DFT results

formula	symmetry	system	measured	method	calculated bandgap [eV]
ScK$_{3}$Si$_{2}$O$_{7}$	P6$_{3}$/mmc, No. 194	start: r²SCAN	-	GW (G0W0 from r2SCAN)	6.39
NbTl$_{3}$S$_{4}$	I$\bar{4}$3m, No. 217	-	band gap 2.58 eV	HSE06	3.13
BaFe2O4	P63	-	-	HSE06	4.61
LaF3	P63/mmc	-	LaF3 (P-3c1): band gap 10.0 eV (approximate value)	DD-RSH-CAM with spin-orbit coupling	12.60
InMg$_{2}$CuS$_{4}$	Pmn2$_{1}$, No. 31	-	-	HSE06	2.50
Ta7Mo	P4/mmm	-	-	r2SCAN+rVV10	0.00
indium molybdate	Pbcn, No. 60	-	-	HSE06	5.63
LiBeSb	P63mc	-	-	HSE06	1.33